Simulation summary

r²SCAN predicts that Sr2IrPt3Al4 (P-4m2) has a lattice constant a of 4.320 Å, a lattice constant c of 10.39 Å, a density of 9.083 g/cm³ and a mean distance to the nearest neighbour of 2.680 Å.
HSE06 predicts that BiScY₂S₆ (C2/m) has a calculated smallest direct gap of 1.497 eV.
r²SCAN predicts that BaFeS2O8 (P-3m1) has a volume of 14.4 Å³/atom.
MACE-MPA-0 (machine-learned potential) gives LuTeSe₂O (P4/nmm) a formation energy of -1.54 eV/atom.